Simulation summary

* AgCuZnSiSe4 in I-4: rSCAN computed E_g^dir 0.698 eV
* ZnSiN2 (zinc silicon nitride) in R-3m: DSH computed E_g^dir 4.695 eV
* Cd2Zn2S3Se in Pm: HSE06 computed E_g^dir 2.381 eV
* AuGaS2 in R-3m: DD-r2SCANH computed E_g^dir 2.520 eV
* rock-salt barium oxide: rSCAN computed E_g^dir 2.352 eV [experiment: smallest direct gap 3.98 eV (NaCl type, single crystal, 2 K, direct gap at X point)]
* MgCd3Hg2S6 in P3m1, [11-20] axis strained by +1.6%, remaining dimensions unchanged: HSE06 computed E_g^dir 1.306 eV, strain energy E_s 1.704 meV/atom, axial stress under uniaxial loading (tensile positive) 1.346 GPa
* KInCl3 in R3, under biaxial strain of +1% in the (0001) plane, other dimensions fixed: HSE06 computed E_g^dir 3.472 eV
* Cd7HgS8 in P3m1: HSE06 computed E_g^dir 1.679 eV